DFT results

Within vdW-DF, ScZr2Mg (#119) is found to have a density of states within about 0.2 eV of the Fermi energy of 1.204 states/eV per atom and an average band velocity magnitude at EF of 2.402 10⁵ m/s.

Within HSE06, InAl3P2Bi2 (#38) is found to have an electron band mass of 0.09 m₀.

YRhTe (#216) (-2.4% biaxial strain in the (111) plane) was studied in PBEsol, where its total energy per atom referenced to zero strain equals 15.63 meV atom⁻¹ and its mean biaxial stress (tension positive) equals -4.740 GPa.

K2Ba2GaBO6 (#8) was studied in r2SCAN, where its E_form equals -2.37 eV/atom.

Within WC, Na2BaS2 (#139) is found to have an elastic modulus C33 of 83.10 GPa, an elastic modulus C44 of 8.15 GPa, a Poisson's ratio (Hill) of 0.326, a longitudinal sound velocity vl (polycrystalline) of 4.173 km/s, a transverse wave speed cT in a polycrystalline solid of 2.121 km/s and a ΘD (elastic) of 244.7 K.

Within PBEsol, GaAl3Sb3As (#25) is found to have a lowest zone-center optical phonon frequency (negative if imaginary) of 56.64 cm^-1.

K2Li4BiSb (#25) was studied in PET-MAD-S 1.6 (machine-learned potential), where its compression modulus equals 18 GPa.

Within r²SCAN+SOC, Zr3Nb3N4 (#155) (on the lattice of Zr3Mo3N4) is found to have a density of states within about 0.2 eV of the Fermi energy of 0.497 states/eV per atom.

KTiO3 (C2/m) was studied in MACE-MPA-0 (machine-learned potential) (remark: without LO-TO splitting), where its top zone-centre optical mode equals 902 cm^-1.

Hf3NbCN2 (#107) was studied in HSEsol, where its calculated Eg equals 0.00 eV.

Within AM05, CuInSiS4 (I-4) is found to have an E_form of -0.55 eV/atom.

Na3Ba2CaP2Sb (Amm2) was studied in MACE-MPA-0 (machine-learned potential), where its compression modulus equals 33 GPa.

Within EAM (force field), TiAu4 (#87) (+1.6% biaxial strain in the (110) plane) is found to have a total energy per atom referenced to zero strain of 2.563 meV atom⁻¹ and a mean biaxial stress (tension positive) of 1.387 GPa.

Within r2SCAN, Y3LuCo4 (#8) is found to have a mean atomic volume of 19.7 Å3/atom.

Within HSE06+BSE, Mg3CdO4 (#65) is found to have an index of refraction at 589 nm (excitons included) of 1.936.

Cd3Mg2S3Se2 (#160) was studied in r2SCAN, where its calculated minimum direct band gap equals 2.038 eV.

Within LDA, Sc2SiS (#166) is found to have a calculated Eg of 0.00 eV.

Ge2STe (#8) was studied in LDA, where its mean atomic volume equals 22.5 Å3/atom.

Within r2SCAN, Au4SnSiS6 (#8) is found to have an electron band mass of 0.74 m₀.

InBNP (#160) (at 15 GPa) was studied in r2SCAN, where its mean atomic volume equals 12.7 Å3/atom.

Within r2SCAN, AlB2-type TiB2 (P6/mmm) (-1.2% biaxial strain in the (10-10) plane) (remark: without LO-TO splitting) is found to have a top zone-centre optical mode of 924 cm^-1.

Nb4Co3Ir (I4/mmm) (-3% uniaxial strain along [110]) was studied in LDA, where its density of states within about 0.2 eV of the Fermi energy equals 0.919 states/eV per atom, its total energy per atom referenced to zero strain equals 3.338 meV atom⁻¹ and its longitudinal stress in uniaxial tension (+) or compression (−) equals -2.364 GPa.

Within AM05, Na2Sb2STe2Se (#1) is found to have a mean atomic volume of 30.2 Å3/atom.

Within SevenNet-l3i5 (machine-learned potential), SrCaZnN2 (#107) is found to have a compression modulus of 66 GPa.